DFT results

Calculations on TiRu2O6 (P42/mnm) with r2SCAN+U yield a formation energy from the elements of -1.92 eV/atom.
With r2SCAN+rVV10, we obtain for TiCu2SeO6 (No. 182) a formation energy from the elements of -1.30 eV/atom.
Calculations on CrV3Ba2As4 (No. 132) with DFT (r2SCAN) yield a formation energy from the elements of -0.85 eV/atom.
Calculations on VPtO2 (No. 12) with r2SCAN+U yield a formation energy from the elements of -1.65 eV/atom.
Calculations on barium dimolybdate (No. 36) with DFT (r2SCAN) yield a formation energy from the elements of -2.47 eV/atom.
With DFT (r2SCAN), we obtain for AlNbZr (No. 25) a formation energy from the elements of -0.35 eV/atom.
With r2SCAN+rVV10, we obtain for Sn2ZrO4 (No. 12) a formation energy from the elements of -2.35 eV/atom.
With DFT (r2SCAN), we obtain for Sr4Y4Mn2Fe2GaZr3O24 (Cc) a formation energy from the elements of -3.08 eV/atom.
With r2SCAN+rVV10, we obtain for Co2BiYSe5 (No. 11) a formation energy from the elements of -0.81 eV/atom.
Calculations on BeFe2YSi (No. 107) with DFT (r2SCAN) yield a formation energy from the elements of -0.31 eV/atom.
With r2SCAN+rVV10, we obtain for GeS3 (No. 5) a formation energy from the elements of -0.28 eV/atom.
Calculations on Cu3W (No. 2) with DFT (r2SCAN) yield a formation energy from the elements of 0.05 eV/atom.